Calculated properties

amorphous InGaZnO4 with 6.9 OH per nm², Si atom (bonded to 4 F, and to O of the surface) of intact adsorbed SiF4, coverage 0.86 per nm²
functional: r2SCAN on r2SCAN+rVV10 geometries
remark: one small patch, and a learned potential made the glass; the surface is metastable, as it has a lower form; a bond of the surface opens
Si Bader charge (ground state): 3.26 e
Bader charge on Si in the core-hole state, including the charge of the hole: 3.51 e
extra electrons in the adsorbate's Bader volumes with the core hole relative to the ground state (overestimate of charge transfer): 0.31

V_O defect in the interface region of a-ZrO₂ on a-Al₂O₃, 0.6 Å into the amorphous ZrO2 from interface 2, at a site bonded to 1 Al + 3 Zr
functional: HSE06
remark: one site in one model
M_tot (spin) for charge state +2: 0.00 Bohr magnetons
shortest Al-Zr internuclear distance across the vacancy with the defect in charge state +2: 3.43 Å

the aqueous equilibrium [Co(H2O)6]³⁺ + F⁻ ⇌ [CoF(H2O)5]²⁺ + H2O
functional: PBE0-D3(BJ)/SMD//B3LYP-D4 with 12 explicit outer waters
remark: the same calculation in ωB97M-V/SMD missed its lab check; the method's mean absolute error on like measurements is 2.2 log units
log K for binding at 25 °C: 4.6

decomposition of surface-bound CH₃C(C)C(CH₂)(CH₃)O to surface-bound CH₃C(C)C(CH)(CH₃)O and hydrogen adatom on Ru(0001)
functional: rev-vdW-DF2
remark: this method missed its lab check
forward barrier Ea,fwd, referenced to the adsorbed reactant: 0.59 eV

the reaction Mo(CH3)I3* → MoI3* + CH3* on Mo(110)
functional: r2SCAN+rVV10//rev-vdW-DF2
remark: the same calculation in rev-vdW-DF2 missed its lab check; DFT didn't follow the whole path; the saddle is mainly another motion than the bond's breaking; further bonds break past the saddle
forward barrier Ea,fwd, referenced to the adsorbed reactant: 0.60 eV

Cu₂O(100) with a bridging OH density of 5.6 nm⁻², as a model of the native oxide on Cu, H2O adsorbed on a full inhibitor layer of butylphosphonic acid (bound by BuPO3H2 + OH* → PC4H10O3* + H2O; 5.6 per nm²), 1.43 nm² cell, gas at 10 Pa
functional: transition-state theory on optB88-vdW//r2SCAN+rVV10
remark: r2SCAN+rVV10 missed its lab check on layers' densities and losses
log10(θ) at adsorption-desorption equilibrium for the intact molecule, 250 °C, reactions ignored: -8.3

BiLa₂O₂ in I4/mmm, r2SCAN structure
functional: PBEsol
Fermi velocity averaged over the Fermi surface: 9.46 ×10⁵ m/s

the reactant complex of the gas-phase abstraction MoO2Cl2 + SiCl3 → MoO2Cl + SiCl4, doublet
functional: ωB97X-D3(BJ)
S − ΣS(free reactants) at 298 K, 1 bar: -146.5 J/(mol K)
Hirshfeld charge of the first reactant fragment: -0.01 e
total spin population on the atoms of the first reactant: 0.03

α-AlF3(01-12) at its fivefold site, reaction Al* + 3 F* + 3 HCOOH(g) → Al vacancy + Al(HCOO)3(g) + 3 HF(g) at a top Al atom (originally bonded to 5 F), 1.92 nm² cell
functional: HSE06-D3(BJ)//r2SCAN+rVV10
remark: r2SCAN+rVV10 missed its lab check on which materials etch
overall reaction energy, normalized per atom removed: 5.08 eV

gaseous CuCl(NMe3), name: chloro(trimethylamine)copper
functional: ωB97M-V without VV10//ωB97X-D3(BJ)
total dipole moment: 8.79 D

the reaction Ti(Cp)* + H* → Ti* + CpH* on Al-terminated Al3Ti(110)
functional: rev-vdW-DF2
remark: this method missed its lab check; the saddle is only one stage's, and another may be higher; DFT didn't follow the whole path
activation energy relative to the separately adsorbed reactants: 2.85 eV

AlNi in Pm3̄m, S bound to the Al vacancy, S next to 8 Ni and 6 Al, including the vacancy's formation, S taken from S2 gas, removed Al referred to the pure element
functional: PBEsol on rescaled r2SCAN geometries
remark: not checked against measurements
solution energy E_sol excluding zero-point energy: 1.41 eV
E_sol incl. r2SCAN ZPE: 1.40 eV

a-In–Ga–Zn–O with cation ratio In:Ga:Zn = 2:3:1, O atom (bonded to 1 In and 2 Ga at 1.82 to 2.25 Å), defect-free, quenched sample 2
functional: HSE06 on r2SCAN geometries
remark: such values missed their lab check; a learned potential made the glass
¹⁷O NMR quadrupolar coupling parameter C_Q: 6.50 MHz

gaseous ScCl2(NEtMe), name: dichloro(ethylmethylamido)scandium
functional: binary-encounter-Bethe (BEB) theory on Hartree-Fock orbitals with an ωB97M-V threshold
remark: not checked against measurements; Hartree-Fock's electronic state may differ from DFT's
electron-impact total ionization cross section (TICS) at 10 eV: 0.191 Å²
electron-impact total ionization cross section (TICS) at 12 eV: 0.504 Å²
electron-impact total ionization cross section (TICS) at 15 eV: 2.48 Å²
electron-impact total ionization cross section (TICS) at 20 eV: 6.97 Å²
electron-impact total ionization cross section (TICS) at 30 eV: 13.2 Å²
electron-impact total ionization cross section (TICS) at 50 eV: 18.3 Å²

CaPbZn in P6₃/mmc, r2SCAN structure
functional: PBEsol
ballistic-limit conductance per cross-sectional area, current crossing the (0001) plane: 0.0747 ×10¹⁵ S/m²
ballistic-limit conductance per cross-sectional area, current crossing the (101̄0) plane: 0.129 ×10¹⁵ S/m²
ballistic-limit conductance per cross-sectional area, current crossing the (112̄0) plane: 0.133 ×10¹⁵ S/m²
ballistic-limit conductance per cross-sectional area, current crossing the (101̄1) plane: 0.127 ×10¹⁵ S/m²

aqueous-phase Si–C bond cleavage by H2O in SiF₃-CH₂SiH₃ (SiC or SiCO cluster model), 3 further explicit waters, in pure water, associative path
functional: ωB97M-V/C-PCM//B3LYP-D4
remark: this method missed its lab check; the change with temperature is unreliable
log10 of the Eyring rate constant per bond (s⁻¹) in pure water at 80 °C: -11.9
log10 of the Eyring rate constant per bond (s⁻¹) in pure water at 160 °C: -8.9

ceria (CeO₂), Mg interstitial (Mgᵢ)
functional: r2SCAN
remark: a lower state may be missing
N_unpaired (q = +2): 0.0
N_unpaired (q = +1): 1

Ni(111) slab, initially bare, with Cl surface coverage of 1.6 atoms per square nanometre, removal of one surface atom as Ni(g), 0.62 nm² cell
functional: r2SCAN+rVV10
remark: not checked against measurements; an upper bound; its electronic state is in doubt
E_removal (easiest site found, any ligands from the surface): 5.98 eV

dried amorphous SiO2, with strained, exposed Si and 1.4 free OH per nm², reaction O-H* + SnCl4 → O-SnCl3* + HCl, 1.45 nm² cell, gas at 10 Pa
functional: transition-state theory on rev-vdW-DF2//r2SCAN+rVV10
remark: this method missed its lab check on sticking probabilities; one patch of a glass that a learned potential made; the slab has a lower form; with estimated vibrations
log10 of the forward rate constant from the adsorbed state (s⁻¹) at 250 °C: 4.2

Cl loss from adsorbed cyclo[C(CH₃)(SiCl₂)CHCHCHCH] to give adsorbed cyclo[C(CH₃)(SiCl)CHCHCHCH] and adsorbed Cl on Sc/Si-terminated ScSi(010) (axes ordered c < a < b)
functional: harmonic transition-state theory on rev-vdW-DF2
remark: this method missed its lab check on barriers; the program warned about an electronic state; a lower minimum than the products' lies just after the saddle
log10 of the reverse rate constant in s⁻¹ at 300 °C, per site at unit coverages: 12.2

amorphous HfO2 with 6.7 OH per nm², reaction O-H* + HfCp2Cl2 → O-Hf(C5H5)Cl2* + CpH (HfCp2Cl2 = dichlorobis(cyclopentadienyl)hafnium) at a full inhibitor layer of (dimethylamino)trimethylsilane (bound by SiMe3(NMe2) + H* → SiC3H9* + C2H7N; 2.5 per nm²), less one molecule per cell,, 1.19 nm² cell
functional: r2SCAN+rVV10
remark: not checked against measurements; one patch of a glass that a learned potential made; other bonds change too
energy of the adsorbed products relative to the separated reactants: 0.00 eV
reaction energy between isolated reactants and isolated products: -0.34 eV

NH₃-aided attack of water that breaks the Ge–Ge bond of the Ge cluster model GeH₂(GeH₃)-GeH₃ in the aqueous phase, 3 further explicit waters, etchant at 1 mol/L, direct path with no adduct
functional: ωB97M-V/C-PCM//B3LYP-D4
remark: this method missed its lab check; the change with temperature is unreliable; ωB97M-V's barriers for Ge and SiGe are far above those from measured etch rates
log10 of the per-bond transition state theory rate in s⁻¹ at 80 °C in 1 M etchant: -10.6

bare Mo(110) vs. AlN(0001) with every outermost Al atom capped, NH₂:NH₃ = 3:1, initial uptake of MoCl5 with no inhibitor, precursor at 10 Pa
functional: transition-state theory on rev-vdW-DF2//r2SCAN+rVV10 (no better than guessing on published processes)
remark: this method missed its lab check on sticking probabilities; first steps on ideal surfaces, not a film's selectivity; this approach missed its lab check on selectivity; uptake on AlN may be too low; uptake on Mo(110) may be too high
log10 of the relative uptake rate on Mo(110) versus AlN at 250 °C: 4.6
log10 of the relative uptake rate on Mo(110) versus AlN at 400 °C: 4.7
log10 of the relative uptake rate on Mo(110) versus AlN at 550 °C: 4.7

antiperovskite CInSc₃ in Pm3̄m, r2SCAN structure
functional: HSE06 + Boltzmann transport with a constant mean free path
remark: the same calculation in r2SCAN missed its lab check; its Fermi surface is small, so slight doping could change this greatly
initial slope dρ_H/dB of the ordinary Hall resistivity at 295 K (negative if electron-like): -164 ×10⁻¹⁰ m³/C